Calculations on substitutional Zr in Co (Fm-3m) (1 in 27) with GGA-PBEsol yield a lattice constant a of 3.503 Å, a mean distance from the doped site to its 12 nearest neighbours of 2.560 Å and a change in volume per atom of 3.137 %.
With r²SCAN, we obtain for B substituting for Al (site 2 of 4) in In3GaAl4P8 (P3m1) (1 in 12) a lattice constant a of 3.943 Å, a lattice constant c of 26.08 Å, a mean distance from the doped site to its 4 nearest neighbours of 2.104 Å and a change in volume per atom of -1.940 %.
With r²SCAN, we obtain for SrIn5 (P6/mmm) a lattice constant a of 5.206 Å, a lattice constant c of 7.092 Å, a density of 6.602 g/cm³, a mean distance to the nearest neighbour of 3.161 Å and a shortest distance between two atoms of 3.005 Å.
With r²SCAN, we obtain for Ir substituting for Zr in AlB2-type ZrB2 (P6/mmm) (1 in 8) a lattice constant a of 3.148 Å, a lattice constant c of 3.530 Å, a mean distance from the doped site to its 12 nearest neighbours of 2.533 Å and a change in volume per atom of -1.823 %.
Calculations on CaPd2GeSi (P4/nmm) with r²SCAN yield a lattice constant a of 4.233 Å and a lattice constant c of 10.11 Å.
With HSE, we obtain for AgBSe2 (I-42d) a lattice constant a of 5.775 Å, a lattice constant c of 9.149 Å, a density of 6.021 g/cm³, a mean distance to the nearest neighbour of 2.226 Å and a shortest distance between two atoms of 2.082 Å.
With HSE, we obtain for N on the O site (site 7 of 9) in YLuO3 (Cm) (1 in 18) a lattice constant a of 13.85 Å, a lattice constant b of 3.445 Å, a lattice constant c of 8.549 Å, a mean distance from the doped site to its 4 nearest neighbours of 2.240 Å and a change in volume per atom of 0.633 %.
With r²SCAN, we obtain for Ti6IrNi (Pm-3) a lattice constant a of 4.963 Å, a density of 7.309 g/cm³, a mean distance to the nearest neighbour of 2.521 Å and a mean distance from Ni to its 12 nearest neighbours of 2.764 Å.
With r²SCAN, we obtain for SnGeSi4 (P-3m1) a lattice constant a of 3.995 Å and a lattice constant c of 19.73 Å.
Calculations on In3PAsSb (P-4m2) with r²SCAN yield a lattice constant a of 4.381 Å and a lattice constant c of 18.53 Å.
Calculations on Fe on the Rh site in V6RhPt (Pm-3) (1 in 4) with r²SCAN yield a lattice constant a of 4.750 Å, a mean distance from the doped site to its 12 nearest neighbours of 2.602 Å and a change in volume per atom of -0.944 %.
With r²SCAN, we obtain for Se on the O site in pyrite-type ZnO2 (1 in 32) a lattice constant a of 4.928 Å, a mean distance from the doped site to its nearest neighbour of 1.810 Å and a change in volume per atom of 3.418 %.